First-principles data

crystal  symmetry  method  formation energy [eV per atom]
Ge2Si3C3Sn2  R3m  SevenNet-0 (machine-learned potential)  0.3